At the optB88-vdW//rev-vdW-DF2 level, the surface reaction Si₃H₈* → SiH₃SiHSiH₃* + H* on the Si-terminated MnP-type RhSi(011) surface (axes b < a < c) (remark: not checked against measurements; an adsorbate has partly split) shows a reaction energy E_rxn, non-interacting separate adsorbates of -1.18 eV.

At the RPBE//rev-vdW-DF2 level, the reaction cyclo[CCH(O)CH2CH2CCHCH2CH]* → cyclo[CCH(O)CH2CH2CCHCHCH]* + H* on Rh(111) (remark: not checked against measurements) shows a reaction energy E_rxn, non-interacting separate adsorbates of -0.55 eV.

According to rev-vdW-DF2, the reaction Al(hfac)* → Al* + hfac* on Ir(111) (hfac: hexafluoroacetylacetonate) (remark: this method puts whole depositions too far uphill) has a reaction energy E_rxn, non-interacting separate adsorbates of 1.29 eV.

According to ωB97M-V//r2SCAN+rVV10, the reaction OH* + EtOH → OEt* + H2O (EtOH = ethanol) on amorphous SiO₂ surface with an OH density of 4.1 nm⁻² (1.45 nm² cell) (remark: not checked against measurements; one patch of a glass that a learned potential made; the slab has a lower form) has a ΔE_rxn (separated reactants → separated products) of -0.19 eV.

According to optB88-vdW//rev-vdW-DF2, the surface reaction WBr₅(ads) + H(ads) → WBr₄(ads) + HBr(ads) on W(110) (remark: this method puts whole depositions too far uphill) has a reaction energy E_rxn, non-interacting separate adsorbates of 1.34 eV.

According to RPBE//r2SCAN+rVV10, the reaction P (second layer) + Ge (top layer) → P (top layer) + Ge (second layer) (direct exchange between the top two layers; the two bonded atoms swap places directly, with no adatom or vacancy to help) on clean Ge(001)-(2×1) (2.56 nm² cell) (remark: not checked against measurements) has a reaction energy of -0.17 eV and a reaction energy into the product at the optimal site identified of -0.21 eV.

At the rev-vdW-DF2 level, the elementary step BH₃* + * → BH₂* + H* on Mo(110) (remark: not checked against measurements) shows a reaction energy E_rxn, non-interacting separate adsorbates of -0.20 eV.

According to HSE06-D3(BJ)//r2SCAN+rVV10, the reaction N-H* + Si(nPr)Cl3 → N-Si(nPr)Cl2* + HCl (Si(nPr)Cl3 = trichloro(propyl)silane) on amorphous Si3N4 with 4.3 NH2 and 4.3 NH per nm² (1.16 nm² cell) (remark: not checked against measurements; its edge-sharing tetrahedra may be unusually reactive; one patch of a glass that a learned potential made; the slab has a lower form) has a reaction energy from the separated reactants to the adsorbed products of -0.55 eV, a ΔE_rxn (separated reactants → separated products) of -0.25 eV and a reaction energy for desorption of the gaseous product of 0.31 eV.